Calculated properties

Calculations on ordered In₀.₂Ga₀.₈Sb₀.₂P₀.₈ (Cm) with DFT-PBEsol yield a mean atomic volume of 22.6 A^3/atom. Calculations on BeCu₂PbSe₄ (I4̄2m) with DFT-PBEsol yield a bulk modulus of 65 GPa.